First-principles data

According to DFT (r2SCAN), a Si–vacancy defect pair (Si_Ga–Va_Ga) in cubic gallium phosphide (charge -2, atom: P with 1 Si at 2.22 Å and 2 Ga at 2.36 Å, 2.2 Å from the defect) has a Bader charge of P (ground state) of -0.96 e and a change in the Bader charge of P (from the perfect crystal) of -0.16 e.

According to DFT (r2SCAN), a Cd–Sn defect pair (Cd_In–Sn_In) in zinc blende indium phosphide (F-43m) (charge 0, atom: P with 1 Sn at 2.50 Å, 2 In at 2.57 Å and 1 Cd at 2.58 Å, 2.5 Å from the defect) has a Bader charge of P (ground state) of -0.81 e and a change in the Bader charge of P (from the perfect crystal) of 0.01 e.